Simulation summary

- Al2O3, primary knock-on oxygen atom, corundum, CN = 4 (Al), 190 atoms, 0 K, one run with E_PKA = 32.6 eV, direction [-0.57 1 -0.43 -0.25], 48° off a PKA-to-ligand vector, impact parameter b = 1.1 Å to O 4.5 Å ahead: r²SCAN molecular dynamics distance of the struck atom from its site (at 27.89 fs) 3.48 Å, distance of the struck atom from its site (at 42.28 fs) 3.98 Å, distance of the struck atom from its site (at 63.4 fs) 4.03 Å, distance of the struck atom from its site (at 92.27 fs) 4.45 Å, distance of the struck atom from its site (at 140.02 fs) 4.27 Å, distance of the struck atom from its site (at 211.27 fs) 4.35 Å